A divacancy (V2) in c-Si (lowest-energy structure taken separately for each charge) was studied in r2SCAN meta-GGA (remark: the spin is unsure), where its trap level Et − Ev (+/0) equals 0.04 eV, its rate of change with pressure of ET − EV for the (+1/0) level equals -27 meV/GPa and its d(EC − ET)/dp, +1/0 level equals 10 meV/GPa.

Within transition-state theory on ωB97M-V//r2SCAN+rVV10, the reaction EtOH → OEt* + H* (by O-H scission; EtOH = ethanol) on amorphous WO3, OH coverage 4.1 nm⁻² (native WOx model) (1.46 nm² periodic slab, gas held at 10 Pa) (remark: r2SCAN+rVV10 missed its lab check on sticking probabilities; one patch of a glass that a learned potential made; with estimated vibrations) is found to have an Arrhenius activation energy of the reaction from the adsorbed state at 250 °C of 1.12 eV, a log10 of the first-order rate constant for reaction of the adsorbed species, in s⁻¹, at 250 °C of 2.7, a log10 kr (reverse reaction, kr in s⁻¹) at 250 °C of 4.7 and a log₁₀ of the forward reaction rate per surface site (s⁻¹) at 250 °C, back reaction ignored of -3.2.

Within harmonic transition-state theory on RPBE//rev-vdW-DF2, the reaction Ni(iPr-amd)2* → Ni(CH3CH(CH2)NC(CH3)NCH(CH3)CH3)(iPr-amd)* + H* on Al/Ni-terminated NiAl(110) precovered with 7.3 CH3 per nm² (1.64 nm² cell, iPr-amd: N,N'-diisopropylacetamidinate) (remark: may be too fast, as any rise to the separated fragments isn't counted; the reactant is unbound in this method, so this means little) is found to have a log10 of the rate constant of the forward reaction in s⁻¹ at 200 °C of -12.6, a log10 of the rate constant of the forward reaction in s⁻¹ at 300 °C of -8.2 and a log10 of the rate constant of the forward reaction in s⁻¹ at 400 °C of -5.2.

Within r2SCAN+rVV10, the band of the O-H stretch of hydrogen-bonded OH bonded to two Al (the 4th highest in wavenumber of 4 such; one mode per cell) at the reacting site before the step O-H* + O-MoF5* → (O)2MoF4* + HF (earlier: MoF6 binds at O-H and loses F as HF) on hydroxylated α-Al2O3(0001), with 15.3 bridging OH per nm² (1.4 nm² cell) is found to have a d_avg of the bonds involved in the stretching mode of 0.973 angstrom, a Cartesian harmonic force constant k coupling the two atoms along their bond of 44.0 eV/Å² and a H-bond contact distance between H and O of 2.07 angstrom.

Within r2SCAN+rVV10 on r2SCAN geometries, brittle cleavage along a (111) sheet of Te solutes occupying Cu lattice sites in Cu in Fm-3m, #225 (Te areal density 4.52 nm⁻², i.e. 1 per 4 in-plane primitive cells, uncharged cell, interlayer spacing 2.06 Å at the cut) (remark: not checked against measurements) is found to have a rigid ΔW_sep per Te atom (doped minus pure crystal) of -1.94 eV, a maximum traction under rigid separation (estimated at the r2SCAN peak-traction opening) of 14.6 GPa and a relative change in maximum cleavage stress with respect to the pristine crystal, estimated at the separation where the r²SCAN traction peaks of -39.2 %.

initially bare Al(110), after adsorbing 8.9 N per nm² (0.90 nm² cell) was studied in r2SCAN+rVV10 (remark: a rebuilt layer, which a real surface needn't reach; from a provisional projection), where its initial-state average ICOHP of the back bonds to Al left unbroken, for surface Al that gains 1 added N neighbors equals -1.74 eV and its mean ICOHP of the intact Al–Al back bonds after modification, for surface Al bonded to 1 added N equals -1.74 eV.

thermal ALD of MoSi2 on Si-terminated tetragonal MoSi2(112) from MoH2Cp2, then SiH4 (doses: 10 Pa for 2 s then 100 Pa for 10 s, with 5 s purges) was studied in a mean-field microkinetic model on r2SCAN+rVV10//rev-vdW-DF2 (worse than guessing on published processes) (remark: this model missed its lab check; growth from the precursor alone may be false; the model has no sink for the precursor's carbon, so any that stays limits growth; saturation is unsure, as dense layers rebuild the surface; no growth of MoSi2, with solid SiC favoured; that may be false, as this functional puts deposition too far uphill), where its net growth per cycle of molybdenum at a deposition temperature of 200 °C equals 0.00 atoms/nm², its net growth per cycle of silicon at a deposition temperature of 200 °C equals 0.00 atoms/nm², its net growth per cycle of molybdenum at a deposition temperature of 300 °C equals 0.00 atoms/nm², its net growth per cycle of silicon at a deposition temperature of 300 °C equals 0.00 atoms/nm², its net growth per cycle of molybdenum at a deposition temperature of 400 °C equals 0.00 atoms/nm² and its net growth per cycle of silicon at a deposition temperature of 400 °C equals 0.00 atoms/nm².

Within rev-vdW-DF2, B–Cl bond cleavage in adsorbed BCl on Ni(111), leaving B* and Cl* (remark: this method missed its lab check) is found to have an Ea from the adsorbed reactant of 1.22 eV.